First-principles data

Within ωB97M-V//ωB97X-D3(BJ), gaseous NbO(NH2) (name: amidooxoniobium) (remark: a ground state's spin is unsure; spin-contaminated) is found to have a change in the anion's energy on relaxing from the neutral's geometry of -0.10 eV. gaseous Ru(OH)2 (name: dihydroxoruthenium) was studied in ωB97M-V//ωB97X-D3(BJ), where its change in the anion's energy on relaxing from the neutral's geometry equals -0.16 eV. Within ωB97M-V//ωB97X-D3(BJ), gaseous RuCp (name: (cyclopentadienyl)ruthenium) (remark: a ground state's spin is unsure) is found to have a change in the anion's energy on relaxing from the neutral's geometry of -0.15 eV. Within ωB97M-V//ωB97X-D3(BJ), gaseous Co(NO) (name: nitrosylcobalt) (remark: a ground state's spin is unsure; spin-contaminated; lacks the spin-orbit correction; a species has a lower electronic state than the one used) is found to have a change in the anion's energy on relaxing from the neutral's geometry of -0.62 eV. Within ωB97M-V//ωB97X-D3(BJ), gaseous TiHCl (name: chlorohydridotitanium) (remark: a ground state's spin is unsure; spin-contaminated) is found to have a change in the anion's energy on relaxing from the neutral's geometry of -0.05 eV. Within ωB97M-V//ωB97X-D3(BJ), gaseous CrS3 (name: chromium trisulfide) (remark: spin-contaminated; not a one-electron transition, so may not be a spectrum's first strong band) is found to have a change in the anion's energy on relaxing from the neutral's geometry of -0.17 eV. Within ωB97M-V//ωB97X-D3(BJ), gaseous CoCl2(PH3) (name: dichloro(phosphine)cobalt) is found to have a change in the anion's energy on relaxing from the neutral's geometry of -0.21 eV. Within ωB97M-V//ωB97X-D3(BJ), gaseous CrO2(NH2)2 (name: diamidodioxochromium) (remark: a structure keeps a stray imaginary mode) is found to have a change in the anion's energy on relaxing from the neutral's geometry of -0.82 eV. gaseous ZrH3 (name: zirconium trihydride) was studied in ωB97M-V//ωB97X-D3(BJ) (remark: a ground state's spin is unsure), where its change in the anion's energy on relaxing from the neutral's geometry equals -0.12 eV. Within ωB97M-V//ωB97X-D3(BJ), gaseous NbCl2 (name: niobium dichloride) (remark: a ground state's spin is unsure) is found to have a change in the anion's energy on relaxing from the neutral's geometry of -0.07 eV. Within ωB97M-V//ωB97X-D3(BJ), gaseous SnCl4(PH3) (name: tetrachloro(phosphine)tin) is found to have a change in the anion's energy on relaxing from the neutral's geometry of -1.20 eV. Within ωB97M-V//ωB97X-D3(BJ), gaseous Ta(NEt2) (name: (diethylamido)tantalum) is found to have a change in the anion's energy on relaxing from the neutral's geometry of -0.06 eV. gaseous NbF2Cl (name: chlorodifluoroniobium) was studied in ωB97M-V//ωB97X-D3(BJ) (remark: a ground state's spin is unsure), where its change in the anion's energy on relaxing from the neutral's geometry equals -0.14 eV. gaseous RuCpCl (name: chloro(cyclopentadienyl)ruthenium) was studied in ωB97M-V//ωB97X-D3(BJ) (remark: a ground state's spin is unsure), where its change in the anion's energy on relaxing from the neutral's geometry equals -0.27 eV. Within ωB97M-V//ωB97X-D3(BJ), gaseous OsMe (name: methylosmium) (remark: a ground state's spin is unsure) is found to have a change in the anion's energy on relaxing from the neutral's geometry of -0.02 eV. Within ωB97M-V//ωB97X-D3(BJ), gaseous CrOF (name: fluorooxochromium) is found to have a change in the anion's energy on relaxing from the neutral's geometry of -0.26 eV. Within ωB97M-V//ωB97X-D3(BJ), gaseous TaCl3(OH) (name: trichloro(hydroxo)tantalum) (remark: spin-contaminated) is found to have a change in the anion's energy on relaxing from the neutral's geometry of -0.69 eV. gaseous RhF6 (name: rhodium hexafluoride) was studied in ωB97M-V//ωB97X-D3(BJ), where its change in the anion's energy on relaxing from the neutral's geometry equals -0.20 eV. gaseous Mo(CO)2(CNMe) (name: dicarbonyl(methyl isocyanide)molybdenum) was studied in ωB97M-V//ωB97X-D3(BJ), where its change in the anion's energy on relaxing from the neutral's geometry equals -0.17 eV. Within ωB97M-V//ωB97X-D3(BJ), gaseous IrHCl3 (name: trichlorohydridoiridium) is found to have a change in the anion's energy on relaxing from the neutral's geometry of -0.40 eV. gaseous MoO2I (name: iododioxomolybdenum) was studied in ωB97M-V//ωB97X-D3(BJ) (remark: spin-contaminated), where its change in the anion's energy on relaxing from the neutral's geometry equals -0.48 eV. Within ωB97M-V//ωB97X-D3(BJ), gaseous RuBr4 (name: ruthenium tetrabromide) (remark: a ground state's spin is unsure) is found to have a change in the anion's energy on relaxing from the neutral's geometry of -0.93 eV. Within ωB97M-V//ωB97X-D3(BJ), gaseous MnBr2 (name: manganese dibromide) is found to have a change in the anion's energy on relaxing from the neutral's geometry of -0.02 eV. gaseous Ta(SH)4 (name: tetrakis(sulfanyl)tantalum) was studied in ωB97M-V//ωB97X-D3(BJ) (remark: a ground state's spin is unsure; spin-contaminated), where its change in the anion's energy on relaxing from the neutral's geometry equals -0.25 eV. gaseous CoS (name: cobalt monosulfide) was studied in ωB97M-V//ωB97X-D3(BJ) (remark: a ground state's spin is unsure), where its change in the anion's energy on relaxing from the neutral's geometry equals -0.06 eV. gaseous ZrH2Cl (name: chlorodihydridozirconium) was studied in ωB97M-V//ωB97X-D3(BJ) (remark: a structure keeps a stray imaginary mode; a ground state's spin is unsure), where its change in the anion's energy on relaxing from the neutral's geometry equals -0.16 eV. Within ωB97M-V//ωB97X-D3(BJ), gaseous CoHF (name: fluorohydridocobalt) is found to have a change in the anion's energy on relaxing from the neutral's geometry of -0.03 eV. gaseous CoI3 (name: cobalt triiodide) was studied in ωB97M-V//ωB97X-D3(BJ) (remark: not a one-electron transition, so may not be a spectrum's first strong band), where its change in the anion's energy on relaxing from the neutral's geometry equals -0.32 eV. gaseous CoMe2 (name: dimethylcobalt) was studied in ωB97M-V//ωB97X-D3(BJ), where its change in the anion's energy on relaxing from the neutral's geometry equals -0.33 eV. gaseous WOCl4(AsH3) (name: (arsine)tetrachlorooxotungsten) was studied in ωB97M-V//ωB97X-D3(BJ), where its change in the anion's energy on relaxing from the neutral's geometry equals -0.27 eV. gaseous Co(CO)2 (name: dicarbonylcobalt) was studied in ωB97M-V//ωB97X-D3(BJ) (remark: a ground state's spin is unsure; spin-contaminated), where its change in the anion's energy on relaxing from the neutral's geometry equals -0.13 eV. Within ωB97M-V//ωB97X-D3(BJ), gaseous ReOCl2 (name: dichlorooxorhenium) is found to have a change in the anion's energy on relaxing from the neutral's geometry of -0.12 eV.